First-principles data

orthorhombic IrMoO5(010) surface (Amm2), 9.8 Å thin film by GGA-PBE => density of states within about 0.2 eV of the Fermi energy 0.314 states/eV per atom
CuPt-type InAlP2(11-20) surface, 12.1 Å thin film by r2SCAN+SOC => ionization potential 5.7 eV
monoclinic WMoS2Te2 (Cm) by r2SCAN+D3(BJ) => V/N 21 A^3/atom
hexagonal Ga2SeS (P-6m2), Ga-site In (In_{Ga}) (next to 1 Ga and 3 Se), substituted fraction x = 1/16 by HSE03 => computed largest Eg near the Fermi energy 1.718 eV, computed E_gap (HOMO-LUMO) 1.718 eV
Mo3S5Se (Cm), sheet, 1 layer by DFT-LDA => computed direct band gap 1.749 eV
monoclinic Mg3STe2 (C2/m) by LAK (remark: doubtful: it includes the strain energy of another functional's geometry) => ΔHf -1.0 eV/atom
IrPtSi2 (Pmc21), neutral Ir vacancy, 32-atom cell by GGA-PBEsol => density of states within about 0.4 eV of the Fermi energy 0.206 states/eV per atom
trigonal HfSSe (P3m1), Hf-site Bi (Bi_{Hf}) (site 4 of 5), substituted fraction x = 1/15 by optB88-vdW (remark: doubtful: it includes the strain energy of another functional's geometry) => substitution energy 4.3 eV
hexagonal TiNb3C2N2(11-20) surface (P-6m2), 6.1 Å thin film by GGA-PBE => computed energy gap 0.0 eV
hexagonal LaCu2(11-20) surface (P6/mmm), 10.7 Å thin film by PBE+D4 => computed energy gap 0.0 eV
Ni2In3 (P-3m1), (0001) surface, 5.3 Å film by GGA-PBEsol => WF 4.3 eV
trigonal CdZnO2 (P3m1), neutral Cd self-interstitial (Cd_{i}), supercell size: 36 atoms, reference: pure elements by GGA-PBE (remark: doubtful: it includes the strain energy of another functional's geometry) => defect formation enthalpy ΔHf 2.6 eV
Bi2Sb2Se3Te3 (Cm), sheet, 2 layers by PBE+D3(BJ) (remark: doubtful) => ionization potential 5.5 eV
tetragonal Zr2Al (I4/mcm), neutral Al vacancy defect (Vac_{Al}), biaxially strained by -0.8% in the (001) plane, cell of 24 atoms by GGA-PBEsol => density of states within about 0.4 eV of the Fermi energy 1.071 states/eV per atom
monoclinic Ge3Sn2SiN8 (Pm) by GGA-PBEsol => crystallographic density Dx 5.326 g/cc, mean nearest-neighbor separation 1.845 Å, unit-cell edge length a 8.115 Å, unit-cell parameter b 3.166 Å, lattice parameter c 8.143 Å, β (conventional cell) 117.4 deg
tetragonal Cu2WS4 (P-42m) by optB88-vdW => ΔHf -0.5 eV/atom
orthorhombic Y2Sc5InN8 (C222) by GGA-PBEsol => ΔHf -1.7 eV/atom
WTiTe4 (P-6m2) by rev-vdW-DF2 => unit-cell edge length a 3.622 Å, lattice parameter c 13.82 Å
monoclinic Sb4Se3S3 (P2/m), two-dimensional (2D) nanosheet, 1 layer thick by PET-OMat-S+D3(BJ) (machine-learned potential) => ΔHf -0.3 eV/atom
monoclinic BaN2(010) surface (C2/c), 8.7 Å thin film by r²SCAN => E_surf 0.7 J/m²
rhombohedral Sn3Si4 (R3m), Sn-site Al (Al_{Sn}) (site 4 of 6), dopant: Al, 16.7% by GGA-PBE (remark: doubtful) => net spin magnetisation per cell 0.295 Bohr magnetons, highest spin magnetic moment among all atomic sites 0.036 Bohr magnetons
orthorhombic TiSiO4(010) surface (Cmmm), 9.5 Å thin film by PBEsol+U (remark: doubtful: it includes the strain energy of another functional's geometry) => E_surf 1.3 J/m²
trigonal Al6As5P (P31m) by DFT-LDA (remark: doubtful: it includes the strain energy of another functional's geometry) => ΔHf -0.5 eV/atom
Ta2O5 (Cmmm), N substituting for O (site 3 of 3), 20% N by GGA-PBE => net spin magnetisation per cell 1 Bohr magnetons
CrTe, film, in (10-10) orientation,, with a thickness of about 10 Å by DFT-LDA => density of states within about 0.2 eV of the Fermi energy 0.634 states/eV per atom, spin polarization P close to the Fermi level 35.25 %, highest spin magnetic moment among all atomic sites 3.583 Bohr magnetons
orthorhombic SiGe2N4 (Imma) by MS2 => computed energy gap 2.7 eV
ZnTe (P63mc), neutral Zn-on-Te antisite (site 1 of 2), 32-atom cell, Te-rich by GGA-PBE (remark: doubtful: it includes the strain energy of another functional's geometry) => defect formation enthalpy ΔHf 3.8 eV
beta-Ge3N4 (P63/m), O substituting for N (site 1 of 2), 6.25% O by GGA-PBEsol => computed largest Eg near the Fermi energy 1.503 eV, computed E_gap (HOMO-LUMO) 0.000 eV
GaAl7As4Sb4 (P1) by r²SCAN => unit-cell edge length a 4.196 Å, unit-cell parameter b 7.258 Å, lattice parameter c 13.89 Å
monoclinic GeSi2O6 (C2) by GGA-PBE => computed energy gap 4.6 eV
W2Ti2C3Si (P-3m1), Nb substituting for W (6-fold site), 25% Nb by MS2 => density of states within about 0.4 eV of the Fermi energy 0.361 states/eV per atom
tetragonal FeGa3(001) surface (P42/mnm), 9.7 Å thin film by MACE-MPA-0 (machine-learned potential) => E_surf 1.3 J/m²